At the rVV10 level, a 2D sheet of SiSbSe3 in R-3 (2 layers) shows an electron affinity of 4.68 eV.
At the hybrid DFT (HSE06) level, a Ge atom occupying an In lattice site in a sheet of InSbO3 (1 in 6) shows an electron affinity of 2.45 eV.
At the hybrid DFT (HSE06) level, the (100) surface of GaAl4P2As3 in I-4m2 (4.0 Å film) shows an electron affinity of 3.39 eV.
According to DFT (r2SCAN), the (100) face of CaK2Br4 in C2/m (12.2 Å film) has an electron affinity of 1.38 eV.
According to optB88-vdW, the (010) face of ZnSiO3 in Pnc2 (3.6 Å film) has an electron affinity of 3.83 eV.
According to HISS+SOC, the (010) face of ordered Mg0.5Cd0.5S in Pmc21 (14.1 Å film) has an electron affinity of 3.61 eV.
According to DFT (r2SCAN), a sheet of WMoTe3Se (remark: doubtful) has an electron affinity of 3.71 eV.
According to WC, the (11-20) face of AlRbPH in P63mc (9.9 Å film) has an electron affinity of 1.50 eV.
At the DFT-LDA level, a neutral Si monovacancy (site 2 of 2) in a sheet of SiAs2 (48-atom cell) shows an electron affinity of 4.93 eV.
According to DFT (PBEsol), a slab model of the (11-20) surface of Sr2AsI (about 9 Å thick (on the ordered crystal's own axes), with N for the outermost As) has an electron affinity of 1.69 eV.
At the hybrid DFT (HSE06) level, the (100) face of BiLuO4 in P21/c (7.6 Å film) shows an electron affinity of 4.73 eV.
Experiment gives SnTe (cubic, Fm-3m) an electron affinity of 4.5 eV (298 K). At the rVV10 level, a 2D sheet of SnTe in Pnma (3 layers) shows an electron affinity of 3.82 eV.
At the DFT (PBEsol) level, a 2D sheet of PbB2O3F2 in P31m (1 layer) (remark: doubtful) shows an electron affinity of 6.76 eV.
According to HSE06+D3, a 2D sheet of PtZrSSe3 in Cm (1 layer) (remark: doubtful) has an electron affinity of 4.56 eV.
According to DFT (r2SCAN), the (100) face of In2ScYN4 in I-4m2 (9.4 Å film) has an electron affinity of 2.75 eV.
According to DFT (PBEsol), the (010) face of SnPbS2 in Pmmn (8.8 Å film) has an electron affinity of 3.63 eV.